First-principles data

Calculations on GaAlB2N4 (#160) (-0.5% biaxial strain in the (0001) plane) with r2SCAN (remark: without LO-TO splitting) yield a highest optical phonon frequency at Γ of 1165 1/cm.
Calculations on Cs4H3Br (#47) with r2SCAN+D4 (remark: doubtful) yield an average electron effective mass of 0.64 m_e.
Calculations on SrCaMg4Zn2Sn2 (#38) with PBEsol yield a Debye temperature from elastic wave velocities of 289.2 K.
Calculations on RbInBr6 (#1) with LDA yield a volume per atom of 34.9 Å3/atom.
With LAK, we obtain for AgAlSe2O8 (C2/m) (remark: doubtful: it includes the strain energy of another functional's geometry) a ΔH_f of -1.27 eV per atom.
With r2SCAN, we obtain for hexagonal InFeO3 (at 3 GPa) (remark: not the ground state) a relative change in volume ΔV/V_0 of -1.548 %.
With PBEsol, we obtain for CaZrN2 (#166) (at 8 GPa) (remark: without LO-TO splitting) a highest optical phonon frequency at Γ of 631 1/cm.
Calculations on LaY3Fe4C4 (#107) with HSE06 yield a computed band-gap energy of 0.00 eV.
Calculations on Cu2CdSiS2Te2 (C2) with r2SCAN+D3(BJ)-ATM yield an average electron effective mass of 0.15 m_e.
With EAM (force field), we obtain for Ni2CuAl (P4/mmm) (remark: doubtful: it relaxed to a cell whose proportions differ from the given one's by over 8%) a min. optical phonon freq. at Γ (imag. as negative) of 155.4 1/cm.
Calculations on Sc4IrZn3 (P4/mmm) with rev-vdW-DF2 yield a DOS near E_F (about ±0.2 eV) of 0.697 states/eV per atom.
Calculations on Pt2AuIn (#123) with HSE06 yield a C13 of 162.4 GPa, a C33 of 257.5 GPa, a C44 of 86.05 GPa, a polycrystalline Poisson's ratio ν (Hill average) of 0.341, a longitudinal sound velocity v_l (polycrystalline) of 3.994 km/s and a shear sound speed (polycrystalline) of 1.964 km/s.
Calculations on Ge4C (#12) with PET-OMat-S (machine-learned potential) yield a ΔH_f of 0.37 eV per atom.
Calculations on BaMgIn3 (#119) (+0.5% biaxial strain in the (001) plane) with r2SCAN yield a DOS near E_F (about ±0.2 eV) of 0.319 states/eV per atom, an energy difference ΔE with respect to the unstrained lattice of 0.375 meV per atom and an average of the two in-plane principal stresses (tension taken as positive) of 0.381 GPa.
Calculations on AgBGeO4 (#82) with PBEsol (remark: without LO-TO splitting) yield a highest optical phonon frequency at Γ of 908 1/cm.
With PBEsol, we obtain for Ru4NiPdAl4 (#38) a DOS near E_F (about ±0.4 eV) of 1.036 states/eV per atom and a frequency of the highest optical mode at Γ in the computed cell of 371.1 1/cm.